Computed values

At the r2SCAN meta-GGA level, Rh interstitial in a-La2O3 (net charge +1, mean of per-cell minimum-energy sites) (remark: a learned potential made the glass) shows a Bader charge of Rh of 0.43 e and a net spin moment of 0.0 μB.